First-principles data

When a neutral H vacancy (site 3 of 3) in BaH4O3 in Pmc21 (32-atom cell) is calculated with HSEsol, the calculated largest energy gap near the Fermi level is 3.071 eV, the calculated HOMO-LUMO energy gap ΔEHL is 3.071 eV, the total spin moment per cell is 1 μ_B and the highest spin moment of any atom is 0.599 μ_B.